[r²SCAN+rVV10] ordered GeTe0.5Se0.5 (P4/mmm): density = 6.069 g/cm³, mean distance to the nearest neighbour = 2.886 Å, mean distance from Te to its 6 nearest neighbours = 2.887 Å, mean distance from Se to its 6 nearest neighbours = 2.887 Å
[hybrid DFT (HSE06)] AgCuSiSSe2 (P21): density = 4.982 g/cm³, mean distance to the nearest neighbour = 2.297 Å, lattice constant a = 6.880 Å, lattice constant b = 6.317 Å, lattice constant c = 6.888 Å, β of the conventional cell = 119.8 °
[DFT (PBEsol)] Pt-Co compound PtCo8 (I4/mmm): density = 11.21 g/cm³, mean distance to the nearest neighbour = 2.414 Å, lattice constant a = 7.480 Å, lattice constant c = 3.529 Å, mean distance from Co to its 12 nearest neighbours = 2.489 Å
[DFT (r2SCAN)] AgY5Se2S2 (C2/m): density = 5.530 g/cm³, mean distance to the nearest neighbour = 2.805 Å, lattice constant a = 13.56 Å, lattice constant b = 3.970 Å, lattice constant c = 9.991 Å, β of the conventional cell = 120.2 °
[DFT (r2SCAN)] KPbBr3 (Cmcm): density = 4.610 g/cm³, mean distance to the nearest neighbour = 3.080 Å, lattice constant a = 4.392 Å, lattice constant b = 14.39 Å, lattice constant c = 11.07 Å, mean distance from K to its 8 nearest neighbours = 3.476 Å
[r²SCAN+D3(BJ)] Ta2Hf2TeS3Se4 (Cm): density = 7.485 g/cm³, mean distance to the nearest neighbour = 2.551 Å, lattice constant a = 12.45 Å, lattice constant b = 7.146 Å, lattice constant c = 8.782 Å, β of the conventional cell = 134.4 °
[DFT (r2SCAN)] Ca12SnSi3O4 (Pm): density = 2.916 g/cm³, mean distance to the nearest neighbour = 2.536 Å, lattice constant a = 6.700 Å, lattice constant b = 9.477 Å, lattice constant c = 6.708 Å, β of the conventional cell = 90.07 °
[DFT (PBEsol)] BaZrO3 (barium zirconium oxide) (Imma): density = 6.293 g/cm³, lattice constant a = 5.908 Å, lattice constant b = 8.345 Å, lattice constant c = 5.921 Å; vs measured: BaZrO3 (cubic, Pm-3m): density 6.26 g/cm³ (theoretical (X-ray) density)
[DFT (r2SCAN)] Co-Ir-Al compound Co2Ir3Al5 (C2/m): density = 10.87 g/cm³, mean distance to the nearest neighbour = 2.502 Å, lattice constant a = 12.47 Å, lattice constant b = 4.148 Å, lattice constant c = 5.099 Å, β of the conventional cell = 106.1 °
[DFT (r2SCAN)] Ir-Co-Al compound IrCo2Al4 (Cmmm): density = 7.361 g/cm³, mean distance to the nearest neighbour = 2.484 Å, lattice constant a = 5.619 Å, lattice constant b = 8.219 Å, lattice constant c = 4.084 Å, mean distance from Co to its 12 nearest neighbours = 2.599 Å
[DFT (r2SCAN)] Ba-In-Al-Ga compound Ba2In5AlGa2 (P-4m2): density = 6.206 g/cm³, mean distance to the nearest neighbour = 2.971 Å, lattice constant a = 4.813 Å, lattice constant c = 11.72 Å, mean distance from Al to its 4 nearest neighbours = 2.787 Å, mean distance from Ga to its 4 nearest neighbours = 2.771 Å
[DFT (PBEsol)] Y2MnFe3Ge4 (yttrium manganese iron germanide) (C222): density = 7.322 g/cm³, mean distance to the nearest neighbour = 2.473 Å, lattice constant a = 5.511 Å, lattice constant b = 10.36 Å, lattice constant c = 5.487 Å, mean distance from Mn to its 4 nearest neighbours = 2.363 Å
[rVV10] HfTe2Se (Pm): density = 7.440 g/cm³, mean distance to the nearest neighbour = 2.819 Å, lattice constant a = 5.910 Å, lattice constant b = 3.855 Å, lattice constant c = 10.13 Å, β of the conventional cell = 97.63 °
[DFT (PBEsol)] PtNi2PdGe2Si2 (I4mm): density = 9.495 g/cm³, mean distance to the nearest neighbour = 2.393 Å, lattice constant a = 4.702 Å, lattice constant c = 19.63 Å, mean distance from Ni to its 6 nearest neighbours = 2.469 Å, mean distance from Pd to its 6 nearest neighbours = 2.508 Å
[DFT (r2SCAN)] Mn7As2P2 (Amm2): density = 6.618 g/cm³, mean distance to the nearest neighbour = 2.382 Å, lattice constant a = 3.391 Å, lattice constant b = 7.172 Å, lattice constant c = 12.31 Å, mean distance from P to its 8 nearest neighbours = 2.480 Å
[DFT (PBEsol)] PbGe3STe2Se (Cm): density = 6.583 g/cm³, mean distance to the nearest neighbour = 2.707 Å, lattice constant a = 14.06 Å, lattice constant b = 4.094 Å, lattice constant c = 6.998 Å, β of the conventional cell = 97.63 °